PBEsol gives Li on the Si site (6-fold site) in BaSi₄O₉ in P-6c2 (site fraction 1/8) a ΔE_sub of 10.17 eV.